| Compound | System | Functional | Remark | Result |
|---|---|---|---|---|
| hydrogen-passivated Ge(100)-2×1 surface with one hydrogen atom on each dimer atom | etch step (*Ge)2(*GeH)Ge• + NF3(g) → (*Ge)2(*GeH)GeF + NF2(g) (the dangling bond taking F from NF3), 1.28 nm² slab model | r2SCAN+rVV10 | not checked against measurements | adsorption energy ΔE_ads of the unreacted species (more negative = more strongly bound) -0.16 eV; E(separated products) − E(separated reactants) -2.28 eV; reaction energy from separated reactants to adsorbed products -2.45 eV; desorption energy E_des of the volatile product 0.16 eV |
| (101)-oriented alpha-cristobalite SiO2 with a silanol number of 4.9 OH/nm2 (all single silanols) | reaction O-SiH2(NHtBu)* + N2O → O-SiH(NHtBu)(OH)* + N2 (oxidant's insertion; following O-H* + SiH2(NHtBu)2 → O-SiH2(NHtBu)* + tBuNH2; the grafted Si is bonded to one O of the surface), lateral cell size 1.63 nm² | RPBE//r2SCAN+rVV10 | not checked against measurements | binding energy of the reactant to the surface (negative if bound) 0.20 eV; E(separated products) − E(separated reactants) -3.68 eV; reaction energy from isolated reactants to adsorbed products (before desorption) -3.53 eV; volatile by-product desorption energy -0.15 eV |
| H-terminated Si(110) except at the reaction site | reaction Si3H8(g) → SiH(SiH3)2* + H* (dissociative adsorption) at two top atoms that face each other across a trough (bare Si and bare Si), lateral cell area of 1.25 nm² | RPBE//r2SCAN+rVV10 | not checked against measurements | E_ads of the unreacted molecule (negative = bound) 0.40 eV; energy of the product relative to the separated reactants -1.70 eV |